Computed values

Q: What does PET-OMat-S (machine-learned potential) give for Ba3MoN3 in Cmcm?
A: The lowest optical phonon at the zone centre (negative if imaginary) is 22.45 cm⁻¹.